First-principles data

Crystal; Symmetry; Case; Method; Remark; Result
dissociation of adsorbed Ti(NH2) into adsorbed Ti and adsorbed NH2 on the mixed N/Ti-terminated TiN(100) surface; -; -; rev-vdW-DF2; this method puts whole depositions too far uphill; reaction energy (each species adsorbed separately) 1.36 eV
rhombohedral yttrium oxide fluoride; -; C_O defect; G0W0@r2SCAN + r2SCAN relaxation energies; "the host's gap may be too narrow; not converged with the cell's size; not checked against measurements"; transition level above valence band (-1/-2) 4.79 eV
gaseous GeH2(GeH3)⁺; -; singlet, cation of: (germyl)dihydridogermanium; ωB97X-D3(BJ); -; "Ge-H distance (center to ligand) 1.528 Å; Ge-Ge distance 2.442 Å; smallest Ge-Ge-H angle (at the central atom) 124 degrees; largest Ge-Ge-H angle (at the central atom) 125 degrees; H-Ge-H angle (at the central atom) 111 degrees"
gas-phase dissociation CF3CH=CHF⁻ → CHFCHCF2 + F⁻; -; parent molecule: (E)-1,3,3,3-tetrafluoropropene; ωB97M-V//ωB97X-D3(BJ); "not checked against measurements; the ion is at best metastable"; dissociation energy at 0 K 1.27 eV
AlN(10-10), starting from the clean surface, with 3.2 N per nm² each exchanged for 3 F; -; 0.93 nm² slab cell; r2SCAN+rVV10; from a provisional projection; "mean ICOHP of the intact back bonds to N before the modification (surface Al bonded to 1 F of the added atoms) -5.81 eV; mean ICOHP of the intact back bonds to N after the modification (surface Al bonded to 1 F of the added atoms) -5.54 eV"
CH3C(O)NC adsorbate on Ru(10-15); -; -; rev-vdW-DF2; -; C-O bond length within the adsorbate 1.30 Å
free-standing ZrO2 slab (parent phase: polar orthorhombic Pca21, orientation: (001), cation layers: 2); -; P along c, adsorption of 1 OH⁻ on the P+ surface and 1 H⁺ on the P− surface per 27 Å²; HSE06 on r2SCAN+rVV10 geometries; "not checked against measurements; it may have no barrier to the lower form; sensitive to the arrangement of H; only metastable; the k-mesh can miss a band edge"; "ionisation energy (polarization's positive face) 7.44 eV; ionisation energy (polarization's negative face) 7.17 eV; electron affinity (polarization's positive face) 2.36 eV; electron affinity (polarization's negative face) 2.08 eV; theoretical band gap (counting any surface states) 5.1 eV"
densified amorphous SiO2; -; one CH4 molecule, at one cell's lowest site, centred 2.68 Å from the nearest atom of the undisturbed glass, closest contact H to O 2.35 Å, at rest; r2SCAN+rVV10; the glass is a bond-switching model; "harmonic wavenumber of the guest with the glass held still (13th highest mode) 220 cm-1; harmonic wavenumber of the guest with the glass held still (14th highest mode) 210 cm-1; harmonic wavenumber of the guest with the glass held still (15th highest mode) 110 cm-1"
F loss from adsorbed Mo(NH3)F5 to give Mo(NH3)F4* and F* on β-Mo2N(001) with Mo/N termination; -; -; harmonic transition-state theory on rev-vdW-DF2; this method missed its lab check on barriers; "log10 of the forward rate constant in s⁻¹ (200 °C) 10.9; log10 of the forward rate constant in s⁻¹ (300 °C) 11.4; log10 of the forward rate constant in s⁻¹ (400 °C) 11.6; log10 of the backward rate constant in s⁻¹ (300 °C, per site at unit coverages) -5.5"
the gas-phase dissociation SbF2Br → SbF2 + Br; -; -; PBE0-D3(BJ)//ωB97X-D3(BJ); not checked against measurements; bond dissociation energy at 0 K 3.05 eV
diamond cubic elemental silicon; #227; N_Si–Au_Si complex, charge 0, spin 1, about C3v symmetry, nucleus: Si with 4 Si at 2.35 to 2.36 Å, 5.92 Å from the atom with the most spin, mean of 6 alike; DD-PBE0 on HSE06 geometries; the ground state is unsure; net spin on the atom (in its Voronoi cell) 0.034 electrons
Ge(SH)2⁻ + SH channel of dissociative attachment to Ge(SH)3 in the gas phase; -; -; ωB97M-V//ωB97X-D3(BJ); not checked against measurements; thermochemical threshold energy at 0 K 0.39 eV
C-type scandium sesquioxide; -; Na_i defect; HSE06; -; "distance from the Na atom to its nearest neighbour, O (charge +1) 2.22 Å; distance from the Na atom to its nearest neighbour, O (charge 0) 2.19 Å"
interstitial Cu in OH-containing a-SiO2 at one OH group per six Si; -; charge state +2, averaged over the lowest-energy site in each cell; r2SCAN; the glass is a bond-switching model; "Bader charge of Cu 1.32 e; net spin moment 1 μB"
clean (110) facet of Mo; -; "reaction MoCl5 → MoCl4* + Cl* at a full inhibitor layer of butylphosphonic acid (bound by BuPO3H2 → PC4H10O3* + ½ H2; 5.9 per nm²), less one molecule per cell,, cell footprint 1.54 nm², gas pressure set to 10 Pa"; transition-state theory on r2SCAN+rVV10; "not checked against measurements; an unconfirmed saddle; each molecule is taken to wait as the bound ion; the adsorbed precursor is ionized, so this holds only at about one per cell; the inhibitors move aside, over an unknown barrier; the reference layer relaxed to a lower form; with estimated vibrations"; "Arrhenius activation energy of the reaction from the adsorbed state (400 °C) 1.42 eV; log10 of the prefactor of the reaction from the adsorbed state in s⁻¹ (400 °C) 12.0; log10 of the rate constant of the reaction from the adsorbed state in s⁻¹ (400 °C) 1.3; log10 of the forward rate per site in s⁻¹, ignoring the reverse reaction (400 °C) 1.3"
reaction MoBr4* + SiH3* → MoBr3* + SiH3Br* on the Si-terminated tetragonal MoSi2(112) surface; -; -; harmonic transition-state theory on RPBE//rev-vdW-DF2; only an estimate, as no saddle converged; "log10 of the forward rate constant in s⁻¹ (200 °C, per site at unit coverages) 5.7; log10 of the forward rate constant in s⁻¹ (300 °C, per site at unit coverages) 6.6; log10 of the forward rate constant in s⁻¹ (400 °C, per site at unit coverages) 7.2; log10 of the backward rate constant in s⁻¹ (300 °C, per site at unit coverages) -1.4"
Ge–Tl pair (neutral atoms, isolated); -; classical trajectories on the repulsive branch of the lowest potential curve found, at the stated c.m. energy; scalar-relativistic CCSD(T); not checked against measurements; "momentum-transfer cross section (at 100 eV) 4.87 Å²; momentum-transfer cross section (at 300 eV) 3.19 Å²"
the gas-phase ion-pair formation e⁻ + GeH2(py) → GeH(py)⁺ + H⁻ + e⁻; -; py: pyridine; r2SCAN-D4//ωB97X-D3(BJ); not checked against measurements; thermochemical threshold energy at 0 K 8.13 eV
He–Fe pair (neutral atoms, isolated); -; pair potential normalized to the Coulomb repulsion of the bare nuclei, lowest electronic state obtained; scalar-relativistic r2SCAN; not checked against measurements; "screening function (2 Å apart) 0.00100; screening function (2.2 Å apart) 0.000738; screening function (2.4 Å apart) 0.000542; screening function (2.6 Å apart) 0.000392; screening function (2.8 Å apart) 0.000280; screening function (3 Å apart) 0.000198"
amorphous indium gallium zinc oxide with an atomic ratio of In:Ga:Zn = 1:1:4; -; "In atom (with a share of the trapped electrons; neighbours O at 2.05, 2.06 and 2.08 Å; nearest metal In at 2.66 Å; 2.49 Å from the defect) at interstitial H (charge -1; as a hydroxyl; nearest metals Zn at 2.2 Å, Zn at 2.3 Å, In at 2.5 Å, Zn at 2.7 Å and Zn at 2.9 Å)"; HSE06 ΔSCF on r2SCAN geometries; "not checked against measurements; a learned potential made the glass; metals trap two of the electrons, and in HSE06 such forms are almost never as stable as charge +1; includes a lasting rearrangement of the glass; without the cell's charged background, about 0.2 eV higher per unit of positive charge"; core-level In 3d binding-energy shift (relative to its element's mean in the defect-free film) -0.45 eV
pristine α-Al2O3(0001); -; ordered monolayer of the carboxylic acid C13H26O2 (R-COOH → RCOO* + H*, R = dodecyl, H* on a surface anion), grafting density 5.11 molecules/nm², 1 per simulation cell; rev-vdW-DF2; "this kind of calculation missed its lab check; such changes were mostly too negative"; change in work function on coating (the step in the vacuum level, with no band bending) -0.49 eV
dissociation of adsorbed CH into adsorbed C and H atoms on the Co/Si-terminated CoSi(100) surface; -; -; harmonic transition-state theory on RPBE//rev-vdW-DF2; the surface itself rearranges; log10 of the backward rate constant in s⁻¹ (300 °C, per site at unit coverages) 8.1
an extra Na atom in amorphous Ru50Ta50; -; relaxed from the largest voids, mean over sites; RPBE on r2SCAN geometries; "the same calculation in r2SCAN missed its lab check; a learned potential made the glass; single hops understate the barrier to diffusion"; barrier of the easiest single hop 1.55 eV
aluminium; #225; Si-O pair (Si on Al's site and interstitial O), 108-site cell, 1.88 Å separation, no common host neighbours, O with 3 Al neighbours; PBEsol on rescaled r2SCAN geometries; "not checked against measurements; takes r2SCAN's k-mesh correction, which is too large for this functional"; binding energy (positive if they attract) -0.413 eV
uncovered (111) face of copper; -; "surface Cu atom (bonded to 9 Cu, and to O of the adsorbate; 0.1 Å above the adsorbate-free surface's top heavy atom; one of 2 alike) beside intact adsorbed Si(nPr)(OMe)3, adsorbed at a surface density of 0.67 × 10¹⁴ per cm²"; r2SCAN+rVV10; -; "shortest bond length Cu-Cu 2.53 Å; longest bond length Cu-Cu 2.56 Å; bond length Cu-O (to the adsorbate) 2.24 Å"
a free-standing (-111) film of 6 cation layers cut from monoclinic (P21/c) HfO2; -; bare, doped with 1 La for Hf and 1 F for O per 44 Å² cell, dopants in the outermost cation layer; r2SCAN on r2SCAN+rVV10 geometries; the same calculation in r2SCAN+rVV10 missed its lab check; segregation energy from the film's middle (negative if favorable) -2.786 eV per La
scandium trialuminide; #221; randomly placed interstitial C atoms, 2.9 defects per 100 lattice sites, static lattice, directionally averaged; PBEsol + Kubo-Greenwood; not checked against measurements; "residual resistivity 30.7 μΩ cm; residual resistivity per defect concentration 11 μΩ cm per % of sites"
3C-SiC; F-43m; N on C's site next to a vacancy of C, 3C polytype, charge 0, spin 1/2, about Cs symmetry; r2SCAN on HSE06 geometries; -; "net spin on all the C atoms 0.36 electrons; net spin on all the N atoms -0.01 electrons; net spin on all the Si atoms 0.65 electrons"
β-Si3N4(0001) (6.0 NH2/nm², 6.0 NH/nm²); -; "N atom (in H7HfIN3Si; bonded to H, Si and Hf) of the adsorbed product of the step Hf-N-H* + SiH2I2 → Hf-N-SiH2I* + HI (earlier: HfCl4 binds at N-H and loses Cl as HCl, then NH3 replaces the grafted group's Cl with NH2, releasing HCl (three times)), adsorbed at a surface density of 0.67 × 10¹⁴ per cm²"; r2SCAN ΔSCF on r2SCAN+rVV10 geometries; "its lab check passed, but had no case like this; the product may have lower forms"; "core-level N 1s binding energy (from the vacuum level of the adsorbate-free surface, calibrated to one measured line) 400.87 eV; core-level N 1s binding-energy shift (relative to the substrate's own line) 0.45 eV; initial-state part of the N 1s shift (relative to the substrate's own line) 0.19 eV; final-state (screening) part of the N 1s shift (relative to the substrate's own line) 0.26 eV"
gas-phase reaction NbCl4(NHMe) → NbCl4 + NHMe; -; -; a collision-limit estimate on PBE0-D3(BJ); not checked against measurements; "log10 of an upper bound on the high-pressure rate constant in s⁻¹ (200 °C) -8.3; log10 of an upper bound on the high-pressure rate constant in s⁻¹ (300 °C) -3.6; log10 of an upper bound on the high-pressure rate constant in s⁻¹ (400 °C) -0.2"
pseudomorphic Au/Mo(100); -; -; PBEsol; the same calculation in r2SCAN+rVV10 missed its lab check on wetting; "energy per atom to add monolayer 1 from the unstrained bulk metal (negative if it wets) -0.78 eV; energy per atom to add monolayer 2 from the unstrained bulk metal -0.02 eV; energy per atom to add monolayer 3 from the unstrained bulk metal 0.04 eV; change in surface energy from the first monolayer, against the bulk metal -1.28 J/m²; binding energy per atom of the first monolayer against free atoms (positive if bound) 4.52 eV; energy per atom to bury the first monolayer under the substrate's top layer 2.20 eV"
gas-phase reaction Al(CH3)2Br → Al(CH2)Br + CH4; -; -; ωB97M(2)//PBE0-D3(BJ); the same calculation in ωB97M-V missed its lab check on main-group barriers; activation enthalpy at 298 K (one step) 343.6 kJ/mol